DFT results

According to PBEsol, the (10-10) trigonal RhCo surface (space group P-3m1) (9.0 Å thick layer) has a N(E) within ~0.2 eV of EF of 1.441 states/eV per atom, a spin polarization near EF of -24.50 % and a largest on-site spin moment of 1.880 μ_B.
According to PBEsol, Pd at the Pt position (site 3 of 4) in tetragonal Sc2Pt9Bi (space group P4/mmm) (1/18 substitution) has a N(E) within ~0.4 eV of EF of 0.507 states/eV per atom.